Calculated properties

formula  space group  case  functional  result
CeRbTe₂  R-3m  (10-11) facet  r2SCAN+rVV10  E_surf 0.53 J/m²
CaCr4C4  I4/m  -  PBEsol  E_form -0.14 eV/atom